HfS3 (space group P21/m), (101) surface, ending in S over S and HfS | r²SCAN+rVV10 | Δz of surface S (positive away from the slab center) 0.05 Å
Sr₃Pt₂O₆ (space group C2/c), (111) face, Sr-terminated, with Sr and 2 O beneath, from the bulk band edges | r²SCAN | E_vac − E_VBM 2.90 eV
Na₂Se₂ (space group P6₃/mmc), (0001) face, terminated by a half-occupied layer of Na, with Se beneath | r²SCAN+rVV10 | mean of the two principal surface stresses (tension positive) -0.5 N/m
GaP, S(P)–Vac(Ga) | HSE06 (remark: v_Ga can rearrange into a lower defect) | pair binding energy for Fermi level at the valence band maximum (positive means attraction) 0.63 eV | pair binding energy for Fermi level in the middle of the gap (positive means attraction) 1.73 eV | pair binding energy for Fermi level at the conduction band minimum (positive means attraction) 1.73 eV | pair binding energy for neutral pair from neutral constituents (positive means attraction) 2.87 eV
red ZnP₂, (103) face, P-terminated, with Zn beneath, from the bulk band edges | r²SCAN | E_vac − E_VBM 5.59 eV
3R-MoS₂, Pm(Mo) center, optimal growth conditions for forming the defect | r²SCAN+rVV10 with HSE06 band edges (remark: further charges may be stable) | ΔE_f(q = -1) with the Fermi energy at the VBM 5.15 eV
antiperovskite Sc₃InN (space group Pm3̄m), Cu at infinite dilution | r²SCAN (remark: it replaces In; with a chemical potential of -1.95 eV for the replaced atom) | heat of solution with respect to the pure elemental solute -0.64 eV
15R-SiC (space group R3m), B(Si) center, 3a (0, 0, 0.53) | r²SCAN with HSE06 band edges (remark: further charges may be stable) | (-1/0) CTL above the VBM 0.47 eV | (-1/0) CTL below the CBM 2.38 eV [expt.: SiC (15R, R3m): defect level above the valence band 0.39 eV (for B, acceptor, shallow boron level), defect level above the valence band 666 meV, or 0.666 eV (for B, acceptor, hexagonal-like site, photoluminescence)]
Mn₇Pd₉ (space group I4/mmm), Ga at infinite dilution | r²SCAN (remark: it replaces Mn) | solution energy E_sol at solute saturation -0.02 eV | change in volume on solute incorporation -1.3 Å³ per solute atom
Ge₃F₈ (space group P2₁/c), Cl(F) center, lattice site 4e (0.02, 0.56, 0.36), growth environment where the defect forms most readily | r²SCAN+rVV10 with HSE06 band edges | formation energy for E_F in the middle of the band gap 0.64 eV
Ca(SCN)₂ (space group C2/c), La(Ca) center | HSE06 | (-1/+1) CTL above the VBM 3.48 eV | (-1/+1) CTL below the CBM 1.12 eV
Tm3B5O12 (space group Pmna), interstitial O | HSE06 (remark: 4f levels left out) | (-2/-1) CTL above the VBM 4.01 eV | (-2/-1) CTL below the CBM 3.16 eV